DFT results

When Al3 Ca1 Cu2 [No. 191] is calculated with r2SCAN+SOC, the D(E) averaged from about 0.2 eV below to about 0.2 eV above E_F is 0.253 states/eV per atom. We ran HSE on PdPtH6 [R-3] (+0.8% biaxial strain in the (10-10) plane) and found that its D(E) averaged from about 0.2 eV below to about 0.2 eV above E_F is 0.107 states/eV per atom, its energy relative to the unstrained structure is 0.223 meV atom⁻¹ and its mean in-plane stress σ_∥ (positive = tensile) is 0.524 GPa.